DFT results

## Ba$_2$N$_3$V (Cmce, #64), vacant vanadium site
r2SCAN with HSE06 band edges results
remark: further charges may be stable
zero phonon line (hole capture at charge -1): 1.57 eV
relaxation energy (hole capture at charge -1): 0.71 eV
emission peak if radiative (hole capture at charge -1): 0.86 eV
emission width at 300 K (hole capture at charge -1): 0.59 eV

## BO$_9$Tb$_3$W (P6$_3$, #173), antisite tungsten on the terbium sublattice
r2SCAN with HSE06 band edges results
zero phonon line (hole capture at charge +2): 2.94 eV
relaxation energy (hole capture at charge +2): 1.12 eV
mean phonon energy (hole capture at charge +2): 70 meV
lower bound on the Huang Rhys factor (hole capture at charge +2): 15.9
classical barrier to nonradiative capture (hole capture at charge +2): 0.74 eV
emission peak if radiative (hole capture at charge +2): 1.82 eV

## Ba5Pt2O9 (P321), interstitial H
r2SCAN with HSE06 band edges results
remark: further charges may be stable
zero phonon line (hole capture at charge -1): 2.01 eV

## strontium imide (SrNH) (Pnma, #62), vacant hydrogen site
r2SCAN with HSE06 band edges results
zero phonon line (electron capture at charge 0): 2.00 eV
relaxation energy (electron capture at charge 0): 0.77 eV
mean phonon energy (electron capture at charge 0): 46 meV
lower bound on the Huang Rhys factor (electron capture at charge 0): 16.7
classical barrier to nonradiative capture (electron capture at charge 0): 0.49 eV
emission peak if radiative (electron capture at charge 0): 1.23 eV

## F$_2$Ge$_2$Ho$_3$LiO$_8$ (C2/c, #15), antisite oxygen on the fluorine sublattice
r2SCAN with HSE06 band edges results
zero phonon line (electron capture at charge 0): 4.08 eV
relaxation energy (electron capture at charge 0): 1.57 eV
mean phonon energy (electron capture at charge 0): 45 meV
emission peak if radiative (electron capture at charge 0): 2.51 eV
emission width at 300 K (electron capture at charge 0): 0.75 eV

## Ca2Zr3O8 (C2/m), Nb on Zr's site, site 4h at 0 0.26 0.5
r2SCAN with HSE06 band edges results
zero phonon line (hole capture at charge 0): 4.39 eV
relaxation energy (hole capture at charge 0): 1.18 eV
mean phonon energy (hole capture at charge 0): 71 meV
lower bound on the Huang Rhys factor (hole capture at charge 0): 16.7
classical barrier to nonradiative capture (hole capture at charge 0): 2.17 eV
emission peak if radiative (hole capture at charge 0): 3.21 eV

## gallium arsenide (GaAs), gold substituting for gallium
HSE06 results
remark: further charges may be stable
zero phonon line (hole capture at charge -2): 0.87 eV
relaxation energy (hole capture at charge -2): 0.13 eV
mean phonon energy (hole capture at charge -2): 24 meV
emission peak if radiative (hole capture at charge -2): 0.74 eV
emission width at 300 K (hole capture at charge -2): 0.20 eV

## SrNb2O6 (P21/c), interstitial Nb
r2SCAN with HSE06 band edges results
remark: further charges may be stable
zero phonon line (hole capture at charge +3): 3.25 eV
relaxation energy (hole capture at charge +3): 1.02 eV
mean phonon energy (hole capture at charge +3): 66 meV
emission peak if radiative (hole capture at charge +3): 2.23 eV
emission width at 300 K (hole capture at charge +3): 0.66 eV

## alpha-germanium telluride (R3m, #160), manganese interstitial
HSE06 results
remark: further charges may be stable
zero phonon line (hole capture at charge +1): 0.49 eV
relaxation energy (hole capture at charge +1): 0.14 eV
mean phonon energy (hole capture at charge +1): 15 meV
emission peak if radiative (hole capture at charge +1): 0.36 eV
emission width at 300 K (hole capture at charge +1): 0.20 eV

## zinc-blende InP (F-43m), Cr on In's site
HSE06 results
zero phonon line (hole capture at charge -1): 0.81 eV
relaxation energy (hole capture at charge -1): 0.17 eV
mean phonon energy (hole capture at charge -1): 26 meV
emission peak if radiative (hole capture at charge -1): 0.65 eV
emission width at 300 K (hole capture at charge -1): 0.23 eV

## BaNb2O6 (Pbam), Nb vacancy
r2SCAN with HSE06 band edges results
zero phonon line (electron capture at charge -1): 2.05 eV

## ordered Mg$_{0.75}$Zn$_{0.25}$O (P$\bar{4}$3m, #215), cobalt substituting for magnesium
r2SCAN with HSE06 band edges results
remark: further charges may be stable
zero phonon line (hole capture at charge 0): 2.25 eV
relaxation energy (hole capture at charge 0): 0.82 eV
mean phonon energy (hole capture at charge 0): 66 meV
lower bound on the Huang Rhys factor (hole capture at charge 0): 12.4
classical barrier to nonradiative capture (hole capture at charge 0): 0.63 eV
emission peak if radiative (hole capture at charge 0): 1.43 eV

## Ba$_2$Nb$_2$O$_7$ (Cmc2$_1$, #36), niobium self-interstitial
r2SCAN with HSE06 band edges results
remark: further charges may be stable
zero phonon line (hole capture at charge +4): 3.68 eV
relaxation energy (hole capture at charge +4): 0.37 eV
mean phonon energy (hole capture at charge +4): 80 meV
emission peak if radiative (hole capture at charge +4): 3.31 eV
emission width at 300 K (hole capture at charge +4): 0.42 eV

## zinc aluminum selenide (ZnAl$_2$Se$_4$) (I$\bar{4}$, #82), aluminum self-interstitial
r2SCAN with HSE06 band edges results
zero phonon line (electron capture at charge +2): 1.71 eV
relaxation energy (electron capture at charge +2): 0.93 eV
mean phonon energy (electron capture at charge +2): 23 meV
lower bound on the Huang Rhys factor (electron capture at charge +2): 40.9
classical barrier to nonradiative capture (electron capture at charge +2): 0.16 eV
emission peak if radiative (electron capture at charge +2): 0.77 eV

## rock-salt strontium oxide (Fm$\bar{3}$m, #225), iron substituting for strontium
r2SCAN with HSE06 band edges results
zero phonon line (hole capture at charge 0): 2.43 eV
relaxation energy (hole capture at charge 0): 1.08 eV
mean phonon energy (hole capture at charge 0): 44 meV
lower bound on the Huang Rhys factor (hole capture at charge 0): 24.4
classical barrier to nonradiative capture (hole capture at charge 0): 0.42 eV
emission peak if radiative (hole capture at charge 0): 1.35 eV

## ordered Ga$_{0.5}$Al$_{0.5}$Sb (P$\bar{4}$m2, #115), antisite antimony on the aluminum sublattice
HSE06 results
remark: further charges may be stable
zero phonon line (electron capture at charge +2): 0.58 eV
relaxation energy (electron capture at charge +2): 0.12 eV
mean phonon energy (electron capture at charge +2): 22 meV
emission peak if radiative (electron capture at charge +2): 0.46 eV
emission width at 300 K (electron capture at charge +2): 0.19 eV

## melilite-type Ge$_2$MgO$_7$Sr$_2$, antisite germanium on the magnesium sublattice
r2SCAN with HSE06 band edges results
remark: further charges may be stable
zero phonon line (hole capture at charge 0): 3.56 eV
relaxation energy (hole capture at charge 0): 1.79 eV
mean phonon energy (hole capture at charge 0): 47 meV
lower bound on the Huang Rhys factor (hole capture at charge 0): 38.4
classical barrier to nonradiative capture (hole capture at charge 0): 0.44 eV
emission peak if radiative (hole capture at charge 0): 1.77 eV

## Lu$_2$O$_6$W (P2/c, #13), antisite tungsten on the lutetium sublattice, Wyckoff position 4g (0.3, 0.32, 0.92)
r2SCAN with HSE06 band edges results
remark: further charges may be stable
zero phonon line (hole capture at charge +2): 3.34 eV
relaxation energy (hole capture at charge +2): 0.96 eV
mean phonon energy (hole capture at charge +2): 72 meV
lower bound on the Huang Rhys factor (hole capture at charge +2): 13.4
classical barrier to nonradiative capture (hole capture at charge +2): 1.47 eV
emission peak if radiative (hole capture at charge +2): 2.38 eV

## monoclinic HfO2 (P21/c), As on Hf's site
r2SCAN with HSE06 band edges results
zero phonon line (electron capture at charge +1): 3.09 eV

## TeSeO4 (Cc), Nb on Te's site
r2SCAN with HSE06 band edges results
zero phonon line (hole capture at charge -3): 2.38 eV
relaxation energy (hole capture at charge -3): 0.66 eV
mean phonon energy (hole capture at charge -3): 51 meV
emission peak if radiative (hole capture at charge -3): 1.72 eV
emission width at 300 K (hole capture at charge -3): 0.50 eV

## Ga$_5$O$_{12}$Sc$_3$ (Ia$\bar{3}$d, #230), vacant oxygen site
r2SCAN with HSE06 band edges results
remark: further charges may be stable
zero phonon line (hole capture at charge 0): 2.85 eV
relaxation energy (hole capture at charge 0): 1.24 eV
mean phonon energy (hole capture at charge 0): 49 meV
lower bound on the Huang Rhys factor (hole capture at charge 0): 25.0
classical barrier to nonradiative capture (hole capture at charge 0): 0.53 eV
emission peak if radiative (hole capture at charge 0): 1.62 eV

## B$_4$BaBi$_2$O$_{10}$ (P2$_1$/c, #14), vanadium substituting for bismuth, at (0.27, 0.65, 0.63) on a 4e lattice site
r2SCAN with HSE06 band edges results
zero phonon line (electron capture at charge +1): 2.50 eV

## barium metatantalate (BaTa$_2$O$_6$) (P$\bar{3}$1m, #162), tungsten substituting for tantalum
r2SCAN with HSE06 band edges results
zero phonon line (hole capture at charge 0): 3.98 eV
relaxation energy (hole capture at charge 0): 1.05 eV
mean phonon energy (hole capture at charge 0): 75 meV
lower bound on the Huang Rhys factor (hole capture at charge 0): 14.1
classical barrier to nonradiative capture (hole capture at charge 0): 2.03 eV
emission peak if radiative (hole capture at charge 0): 2.93 eV

## BaBi2O4 (C2/m), Ba on Bi's site, site 4i at 0.1 0 0.81
r2SCAN+rVV10 with HSE06 band edges results
remark: further charges may be stable
zero phonon line (electron capture at charge 0): 2.39 eV
relaxation energy (electron capture at charge 0): 0.84 eV
mean phonon energy (electron capture at charge 0): 32 meV
lower bound on the Huang Rhys factor (electron capture at charge 0): 26.0
classical barrier to nonradiative capture (electron capture at charge 0): 0.72 eV
emission peak if radiative (electron capture at charge 0): 1.56 eV

## hafnium pyroarsenate (HfAs$_2$O$_7$) (P2$_1$/c, #14), niobium substituting for hafnium
r2SCAN with HSE06 band edges results
remark: further charges may be stable
zero phonon line (hole capture at charge -1): 4.13 eV

## gallium antimonide (GaSb), antisite antimony on the gallium sublattice
HSE06 results
zero phonon line (electron capture at charge +2): 0.50 eV
relaxation energy (electron capture at charge +2): 0.15 eV
mean phonon energy (electron capture at charge +2): 18 meV
emission peak if radiative (electron capture at charge +2): 0.35 eV
emission width at 300 K (electron capture at charge +2): 0.21 eV

## olivine-type calcium orthogermanate, antimony substituting for germanium
DD-RSH-CAM results
zero phonon line (hole capture at charge 0): 5.26 eV
relaxation energy (hole capture at charge 0): 1.88 eV
mean phonon energy (hole capture at charge 0): 60 meV
lower bound on the Huang Rhys factor (hole capture at charge 0): 31.5
classical barrier to nonradiative capture (hole capture at charge 0): 1.53 eV
emission peak if radiative (hole capture at charge 0): 3.39 eV

## BaO$_8$TeV$_2$ (P2$_1$/c, #14), antisite vanadium on the tellurium sublattice
r2SCAN with HSE06 band edges results
zero phonon line (electron capture at charge +1): 2.13 eV
relaxation energy (electron capture at charge +1): 0.78 eV
mean phonon energy (electron capture at charge +1): 77 meV
lower bound on the Huang Rhys factor (electron capture at charge +1): 10.0
classical barrier to nonradiative capture (electron capture at charge +1): 0.59 eV
emission peak if radiative (electron capture at charge +1): 1.36 eV

## CuAu-ordered InGaP2 (P-4m2), Ce on In's site
r2SCAN with HSE06 band edges results
remark: further charges may be stable
zero phonon line (electron capture at charge +1): 1.48 eV
relaxation energy (electron capture at charge +1): 0.15 eV
mean phonon energy (electron capture at charge +1): 29 meV
emission peak if radiative (electron capture at charge +1): 1.33 eV
emission width at 300 K (electron capture at charge +1): 0.22 eV

## diamond-cubic Ge (Fd-3m), Se on Ge's site
HSE06 results
remark: further charges may be stable
zero phonon line (electron capture at charge +2): 0.52 eV
relaxation energy (electron capture at charge +2): 0.09 eV
mean phonon energy (electron capture at charge +2): 24 meV
emission peak if radiative (electron capture at charge +2): 0.43 eV
emission width at 300 K (electron capture at charge +2): 0.17 eV

## beta-gallium oxide, tungsten substituting for gallium, 4i site at (0.34, 0, 0.19)
r2SCAN with HSE06 band edges results
zero phonon line (electron capture at charge +3): 2.20 eV
relaxation energy (electron capture at charge +3): 0.96 eV
mean phonon energy (electron capture at charge +3): 79 meV
lower bound on the Huang Rhys factor (electron capture at charge +3): 12.2
classical barrier to nonradiative capture (electron capture at charge +3): 0.40 eV
emission peak if radiative (electron capture at charge +3): 1.24 eV

## Sr5Ge2N6 (C2/c), interstitial N
r2SCAN with HSE06 band edges results
remark: further charges may be stable
zero phonon line (hole capture at charge 0): 1.26 eV